First-principles data

Task: estimate the rev-vdW-DF2 result for adsorbed Al(CH$_{2}$CHCH$_{2}$)(C$_{2}$H$_{5}$) on Al/Rh-terminated RhAl(110) (remark: a bond is so stretched that an adsorbate may be little more than its pieces).
Answer: smallest bond length between Al of the adsorbate and Rh of the surface 2.35 Å, shortest Al(adsorbate)–Al(surface) bond length 2.89 Å, smallest bond length between C of the adsorbate and Rh of the surface 2.23 Å, aluminum–carbon bond length in the adsorbate 1.97 Å and d$_{max}$(C-C) within the adsorbate 1.54 Å

Q: What does rev-vdW-DF2 give for Al(CH$_{3}$)F adsorbed on the Rh(111) surface (remark: some starts fell apart, so it may be short-lived)?
A: The smallest bond length between Al of the adsorbate and Rh of the surface is 2.44 Å, the smallest bond length between C of the adsorbate and Rh of the surface is 2.17 Å, the aluminum–carbon bond length in the adsorbate is 2.32 Å, the carbon–hydrogen bond length in the adsorbate is 1.10 Å and the aluminum–fluorine bond length in the adsorbate is 1.66 Å.